Calculated properties

When MgCdZn₄S₂Se₄ (P1, No. 1) is calculated with PBEsol, the static dielectric constant κ is 9.6. When a (101)-oriented surface of Au₅Sn₄ (I4/m, No. 87) (11.3 Å thick) is calculated with PBEsol, the theoretical band gap is 0.00 eV.